First-principles data

InSbO2 (space group R-3m)
functional: MS0
volume per atom: 16.1 Å³ per atom

silver indium telluride (space group Amm2, no. 38)
functional: HSE06 hybrid DFT
remark: doubtful: it includes the strain energy of another functional's geometry
energy relative to the I-42d ordering: 74.35 meV per atom

MnNiF6 (space group R-3, no. 148)
functional: BLYP
net magnetization: 0.62 Bohr magnetons per atom
measured: saturation moment per atom = 0.569 μB (LiSbF6 type, 4.2 K, magnetization vs 1/H)

Ta3TiMo2Pt2 (space group I4mm, no. 107)
functional: DFT (PBEsol)
calculated energy band gap: 0.00 eV